TaZrCrC3 in Imm2, carbon-site sulfur (site 1 of 3), 1 of 15 replaced
functional: PBEsol+DMFT
max. long-lived d moment (PM state): 2.017 μ_B
largest unscreened (instantaneous) d-shell local moment: 2.606 μ_B

B20 ruthenium monosilicide
functional: PBEsol+DMFT
max. long-lived d moment (PM state): 0.043 μ_B
largest unscreened (instantaneous) d-shell local moment: 1.423 μ_B

Pd5AgP in P4/mmm, Pt substituting for Ag, 1 in 4
functional: PBEsol+DMFT
max. long-lived d moment (PM state): 0.032 μ_B
largest unscreened (instantaneous) d-shell local moment: 0.733 μ_B

(100) Ga2PdPtLa surface in P4/nmm, d_slab = 4.3 Å
functional: PBEsol+DMFT
max. long-lived d moment (PM state): 0.021 μ_B
largest unscreened (instantaneous) d-shell local moment: 0.733 μ_B
mass enhancement m*/m: 1.003

(001) NiFe2 surface in Pnma, d_slab = 11.3 Å
functional: PBEsol+DMFT
max. long-lived d moment (PM state): 2.714 μ_B
largest unscreened (instantaneous) d-shell local moment: 2.872 μ_B

(101) Fe2CaSi2 surface in I4/mmm, d_slab = 3.6 Å
functional: PBEsol+DMFT
max. long-lived d moment (PM state): 1.537 μ_B
largest unscreened (instantaneous) d-shell local moment: 2.176 μ_B
mass enhancement m*/m: 3.326

NiPdAuZn in Pmmm
functional: PBEsol+DMFT
max. long-lived d moment (PM state): 0.514 μ_B
largest unscreened (instantaneous) d-shell local moment: 0.993 μ_B
mass enhancement m*/m: 2.650

NbZrPb2O6 in R3m
functional: PBEsol+DMFT
max. long-lived d moment (PM state): 0.375 μ_B
largest unscreened (instantaneous) d-shell local moment: 1.469 μ_B

MoW7 in Im-3m, neutral antisite tungsten on the molybdenum sublattice, periodic cell with 32 atoms
functional: PBEsol+DMFT
max. long-lived d moment (PM state): 0.092 μ_B
largest unscreened (instantaneous) d-shell local moment: 1.714 μ_B

SrCu2O3 in Pmmn
functional: PBEsol+DMFT
max. long-lived d moment (PM state): 0.791 μ_B
largest unscreened (instantaneous) d-shell local moment: 0.919 μ_B

CdV2Cl6 in C2/m, two-dimensional crystal, 2 ML
functional: PBEsol+DMFT
remark: not the ground state
max. long-lived d moment (PM state): 2.972 μ_B
largest unscreened (instantaneous) d-shell local moment: 3.047 μ_B

SnCoRuMn in F-43m
functional: PBEsol+DMFT
max. long-lived d moment (PM state): 3.566 μ_B
largest unscreened (instantaneous) d-shell local moment: 3.726 μ_B

HfNb2Al4 in I4/mmm
functional: PBEsol+DMFT
max. long-lived d moment (PM state): 0.029 μ_B
largest unscreened (instantaneous) d-shell local moment: 1.747 μ_B
mass enhancement m*/m: 1.073

CuNaKS2 in Cmc21
functional: PBEsol+DMFT
max. long-lived d moment (PM state): 0.067 μ_B
largest unscreened (instantaneous) d-shell local moment: 0.477 μ_B
mass enhancement m*/m: 1.043

MnK3H5 in I4/mcm, neutral potassium vacancy (10-fold site), periodic cell with 36 atoms
functional: PBEsol+DMFT
remark: not the ground state
max. long-lived d moment (PM state): 4.688 μ_B
largest unscreened (instantaneous) d-shell local moment: 4.723 μ_B

C40 niobium digermanide
functional: PBEsol+DMFT
max. long-lived d moment (PM state): 0.113 μ_B
largest unscreened (instantaneous) d-shell local moment: 1.728 μ_B
mass enhancement m*/m: 1.074

niobium monoxide (NbO) in Pm-3m, niobium-site manganese, 1 of 12 replaced
functional: PBEsol+DMFT
max. long-lived d moment (PM state): 4.260 μ_B
largest unscreened (instantaneous) d-shell local moment: 4.362 μ_B

NbNa3Se4 in I-43m, neutral antisite niobium on the sodium sublattice, periodic cell with 32 atoms
functional: PBEsol+DMFT
max. long-lived d moment (PM state): 1.516 μ_B
largest unscreened (instantaneous) d-shell local moment: 2.114 μ_B

H4MnPO5F in P-1, neutral hydrogen vacancy (site 4 of 4), periodic cell with 24 atoms
functional: PBEsol+DMFT
max. long-lived d moment (PM state): 4.864 μ_B
largest unscreened (instantaneous) d-shell local moment: 4.878 μ_B

CrCo3 in P4/mmm
functional: PBEsol+DMFT
max. long-lived d moment (PM state): 0.717 μ_B
largest unscreened (instantaneous) d-shell local moment: 2.091 μ_B

Au7Mn in I4/mmm
functional: PBEsol+DMFT
max. long-lived d moment (PM state): 3.902 μ_B
largest unscreened (instantaneous) d-shell local moment: 3.970 μ_B

SnMnSe4 in C2/m
functional: PBEsol+DMFT
max. long-lived d moment (PM state): 3.222 μ_B
largest unscreened (instantaneous) d-shell local moment: 3.446 μ_B

Pt3V in P63/mmc
functional: PBEsol+DMFT
max. long-lived d moment (PM state): 0.664 μ_B
largest unscreened (instantaneous) d-shell local moment: 1.975 μ_B
mass enhancement m*/m: 1.305

In4MnMgSe8 in R3m, selenium-site phosphorus (next to 4 In), 1 of 16 replaced
functional: PBEsol+DMFT
remark: not the ground state
max. long-lived d moment (PM state): 4.314 μ_B
largest unscreened (instantaneous) d-shell local moment: 4.381 μ_B

SnMn3Ge2 in P6/mmm, tin-site aluminum, 1 of 6 replaced
functional: PBEsol+DMFT
max. long-lived d moment (PM state): 2.190 μ_B
largest unscreened (instantaneous) d-shell local moment: 2.755 μ_B

AlFeCo2 in Fm-3m, cobalt-site lithium, doped with 25% lithium
functional: PBEsol+DMFT
max. long-lived d moment (PM state): 2.420 μ_B
largest unscreened (instantaneous) d-shell local moment: 2.661 μ_B

Fe6HfGe4Si2 in P6/mmm
functional: PBEsol+DMFT
max. long-lived d moment (PM state): 0.872 μ_B
largest unscreened (instantaneous) d-shell local moment: 1.867 μ_B

2H-NbS2 in P63/mmc, Br substituting for S, 25% Br
functional: PBEsol+DMFT
max. long-lived d moment (PM state): 0.263 μ_B
largest unscreened (instantaneous) d-shell local moment: 1.695 μ_B

NiCo2Te6 in P-31m, two-dimensional crystal, thickness 1 layer
functional: PBEsol+DMFT
max. long-lived d moment (PM state): 0.092 μ_B
largest unscreened (instantaneous) d-shell local moment: 1.333 μ_B
mass enhancement m*/m: 1.165

AlFeSc in Amm2, neutral iron vacancy (site 2 of 3), periodic cell with 36 atoms
functional: PBEsol+DMFT
max. long-lived d moment (PM state): 1.351 μ_B
largest unscreened (instantaneous) d-shell local moment: 2.172 μ_B

wolframite-type InVO4 in P2/c, P substituting for O (2-fold site), 6.25% P
functional: PBEsol+DMFT
max. long-lived d moment (PM state): 1.007 μ_B
largest unscreened (instantaneous) d-shell local moment: 1.651 μ_B

ZrRh2Cu in Fm-3m
functional: PBEsol+DMFT
max. long-lived d moment (PM state): 0.070 μ_B
largest unscreened (instantaneous) d-shell local moment: 1.178 μ_B